{"formula": "C49 HfSi2", "sg": "Cmcm", "case": "(100) surface plane, slab thickness = 9.1 Å", "xc": "r²SCAN", "remark": "doubtful: it includes the strain energy of another functional's geometry", "surface formation energy [J m-2]": 2.0}